{"formula": "amorphous SiO2 with 4.1 OH/nm²", "case": "reaction [C11H19O2]* + HfCl4 → Cl* + [C11H19O2]HfCl3 at a full inhibitor layer of 2,2,6,6-tetramethyl-3,5-heptanedione (enol) (bound by Hthd + OH* → C11H19O2* + H2O; 1.4 per nm²), 1.45 nm² cell", "xc": "r2SCAN+rVV10", "remark": "not checked against measurements; an unconfirmed saddle; one patch of a glass that a learned potential made; the reference layer relaxed to a lower form; the slab has a lower form", "energy of the transition state with respect to the separated reactants [eV]": 1.29, "activation barrier from the adsorbed state [eV]": 2.31}